Simulation summary

| Formula | Case | Functional | Remark | Result |
|---|---|---|---|---|
| SiMe2Cl2 adsorbed on β-Si3N4(0001) with 6.0 NH2 and 6.0 NH per nm² | coverage 0.67 per nm², intact | r2SCAN+rVV10 | not checked against measurements | adsorption energy (negative if bound) -0.44 eV |
| SiMe3(OMe) adsorbed on bare cubic TaN(100), distorted | coverage 0.65 per nm², intact | RPA@PBEsol//r2SCAN+rVV10 | not checked against measurements; the program warned about an electronic state; the thin slab distorts; the surface is metastable, as it has a lower form; at best metastable, as a reacted form is lower in r2SCAN+rVV10 | adsorption energy (negative if bound) -0.95 eV |
| O<sub>2</sub> on (111)-oriented iridium with a preadsorbed MeCp density of 1.9 × 10¹⁴ cm⁻² | periodic surface cell of 1.61 square nanometres | optB88-vdW//rev-vdW-DF2 | the same calculation in rev-vdW-DF2 missed its lab check on clean surfaces | adsorption energy E<sub>ads</sub> (negative = bound) -1.80 eV |
| aniline adsorbed on dried amorphous SiO2, with strained, exposed Si and 1.4 free OH per nm² | not dissociated, surface concentration 0.69E14 cm-2 | r2SCAN+rVV10 | this method missed its lab check; one small patch, and a learned potential made the glass; the surface is metastable, as it has a lower form | adsorption energy (negative if bound) -1.78 eV |
| CH<sub>3</sub>CH<sub>2</sub>OH on W(110) | - | rev-vdW-DF2 | this method missed its lab check | adsorption energy E<sub>ads</sub> (negative = bound) -0.97 eV; energy of formation from CH<sub>4</sub>(g), H<sub>2</sub>O(g) and H<sub>2</sub>(g) 0.70 eV |
| SiBr<sub>3</sub>Cl on Si-terminated C54-TiSi<sub>2</sub>(111) | - | optB88-vdW//rev-vdW-DF2 | the same calculation in rev-vdW-DF2 missed its lab check | adsorption energy E<sub>ads</sub> (negative = bound) -0.59 eV; formation energy referenced to gas-phase HCl, SiH<sub>4</sub>, HBr and H<sub>2</sub> -3.71 eV |
| atomic S adsorbed on fluorinated α-Al2O3(0001), with 15.3 bridging F per nm² | coverage 0.73 per nm² | RPBE-D3//r2SCAN+rVV10 | not checked against measurements | adsorption energy (negative if bound) -0.13 eV |
| SiI3N(C(CH3)(NCH(CH3)2))(CH(CH3)2) adsorbed on Ni-terminated δ-Ni2Si(100) (axes b < a < c) | - | optB88-vdW//rev-vdW-DF2 | the same calculation in rev-vdW-DF2 missed its lab check; a lower, chelated state may have been missed | adsorption energy E<sub>ads</sub> (negative = bound) -2.08 eV; formation energy w.r.t. CH<sub>4</sub>(g), NH<sub>3</sub>(g), SiH<sub>4</sub>(g), HI(g) and H<sub>2</sub>(g) 1.83 eV |
| SiCl3N(C(CH3)(NCH(CH3)2))(CH(CH3)2) adsorbed on Si-terminated NiSi2(111) | - | optB88-vdW//rev-vdW-DF2 | the same calculation in rev-vdW-DF2 missed its lab check; a lower, chelated state may have been missed | adsorption energy E<sub>ads</sub> (negative = bound) -0.61 eV; formation energy w.r.t. CH<sub>4</sub>(g), NH<sub>3</sub>(g), SiH<sub>4</sub>(g), HCl(g) and H<sub>2</sub>(g) 2.92 eV |
| InCp adsorbed on bare β-Ga2O3(010) | not dissociated, surface concentration 0.73E14 cm-2 | r2SCAN+rVV10 | not checked against measurements; partly dissociated, with a bond stretched by over 18%; the surface is metastable, as it has a lower form | adsorption energy (negative if bound) -2.45 eV |
| cyclo[CH(SiH<sub>3</sub>)CHCHCHCH] ring on the Ru/Si termination of CsCl-type RuSi(110) | - | rev-vdW-DF2 | this method missed its lab check | adsorption energy E<sub>ads</sub> (negative = bound) -2.48 eV; energy of formation from SiH<sub>4</sub>(g), CH<sub>4</sub>(g) and H<sub>2</sub>(g) 3.52 eV |
| freestanding MoSe<sub>2</sub> monolayer with adsorbed H<sub>2</sub>S | not dissociated, surface concentration 0.66E14 cm-2 | ωB97M-V//r2SCAN+rVV10 | not checked against measurements | adsorption energy (negative if bound) -0.19 eV |